Compound	Symmetry	Case	Method	Energy relative to the unstrained cell [meV/atom]	Uniaxial stress, positive in tension [GPa]
rhombohedral gallium monosulfide	R-3m, no. 166	[11-20] axis strained by -3%, remaining dimensions unchanged	DFT-LDA	7.338	-3.947